First-principles data

formula	symmetry	system	theory	result
trigonal ordered ZrS0.5Se1.5	P3m1	-	rev-vdW-DF2	E_f -1.31 eV atom⁻¹
SnSSe	-	sheet, on the lattice of MoSSe	GGA-PBE	N(E) within ~0.2 eV of EF 0.658 states/eV per atom
FeSn2	Fmmm	+2% uniaxial strain along [001]	GGA-PBE	maximum distance from Sn to its first-shell neighbors 3.467 angstrom; mean lateral strain ε_lat -0.374 %
Cs2LiBiBr6	P4/mmm	on the lattice of Cs2LiBiI6	PET-OMat-S (machine-learned potential)	softest optical mode frequency at q = 0 (negative if unstable) -183.4 cm-1
trigonal ordered In0.5Al0.5N	P3m1	P3m1 configuration, 38% heteroatomic pairs	GGA-PBE	energy measured from that of the P3m1 ordering with an unlike-pair fraction of 25% -0.316 meV/atom
rhombohedral CuCrAsI	R3m	-	PET-OMat-S (machine-learned potential)	E_f 0.09 eV atom⁻¹
rhombohedral Co3PdSi4	R3	+2% (10-10) biaxial strain	GGA-PBEsol	N(E) within ~0.2 eV of EF 0.433 states/eV per atom; strain energy Es 9.981 meV/atom; average in-plane normal stress (+ tensile, − compressive) 6.851 GPa
BN	-	sheet	GGA-PBEsol	ionization potential 5.90 eV
211 MAX phase Zr2AlC	-	external pressure of 3 GPa	GGA-PBEsol	N(E) within ~0.2 eV of EF 0.348 states/eV per atom
rhombohedral ordered Sr0.5Ca0.5F2	R-3m	-	GGA-PBE	calculated lowest direct band-gap energy E_dir 6.949 eV
HfSe2	Fm-3m	-	MACE-MPA-0 (machine-learned potential)	volume per atom 23.5 Å^3/atom
tetragonal ordered In0.5Ga0.5P0.5As0.5	P-4m2	-0.75% (001) biaxial strain	LDA	orientationally averaged effective hole mass (harmonic average) 0.070 mₑ; strain energy Es 0.886 meV/atom; average in-plane normal stress (+ tensile, − compressive) -0.815 GPa